DFT results

Compound, Symmetry, Functional, Remark, Net magnetic moment [μB/atom]
SrAcCrO₄, I4mm, r2SCAN+U, -, 0.00
B₅P, P4mm, r2SCAN meta-GGA, -, 0.00
RbPdCrF₆, F4̄3m, HSE06 hybrid DFT, -, 0.56
HfCrGe, I4/mmm, r2SCAN meta-GGA, -, 0.00
LiAuCl₂, R3̄m, r2SCANh, -, 0.00
BeThN, Cmcm, r2SCAN meta-GGA, -, 0.00
Li₂MnF₅, C2/c, r2SCAN+rVV10, -, 0.00
ScOsIr₂, P4/mmm, r2SCAN meta-GGA, -, 0.00
W₂Se₃S, R3m, r2SCAN+rVV10, -, 0.00
Ni9Bi, C2/m, r2SCAN meta-GGA, the magnetic order is undecided, 0.59
Ti₃VO₈, Cmmm, r2SCAN meta-GGA, -, 0.00
Zn₂GaAsTe₂, Pmn2₁, r2SCAN+rVV10, -, 0.00
cubic Na3SbSe4, I-43m, HSEsol, -, 0.00
Ce₃Al₄Si₆, P3̄m1, r2SCAN meta-GGA, the magnetic order is undecided, 0.24
VCr2Si6, Immm, DFT (PBE), -, 0.00
Hf₈B₃Te₆, R3̄m, r2SCAN+rVV10, the magnetic order is undecided, 0.05
Ra₂BaI₆, P3̄m1, r2SCAN+rVV10, -, 0.00
wurtz-stannite Cu₂MnSiS₄, -, r2SCAN+rVV10, -, 0.00
La₂Pt₄Ge₃P, P4mm, r2SCAN meta-GGA, -, 0.00
BPS4, P-43n, r2SCANh, -, 0.00
TlYAgTe₄, P4/nmm, r2SCAN+rVV10, -, 0.00
CdGa4Sb4Se, R3m, r2SCAN+rVV10, -, 0.00
MoTeS, P2₁/m, r2SCAN+D4, -, 0.00
double perovskite Cs₂AgInBr₆, -, optB86b-vdW, -, 0.00
AcMn2As2, I4/mmm, r2SCAN meta-GGA, -, 0.00
NaMnF₅, Immm, r2SCAN+U, -, 0.00
FeIr, P6̄m2, r2SCAN meta-GGA, -, 0.00
BaHf2O5, Cmmm, DFT (PBE), -, 0.00
LaAcH₂Cl₄, Pm, HSE06 hybrid DFT, -, 0.00
RbBeP, Cmce, r2SCAN+rVV10, -, 0.00
Ba₂AsF, I4̄2d, r2SCAN+rVV10, -, 0.00
Ba₂Bi₂O₅, P2₁/c, DFT (PBE), -, 0.00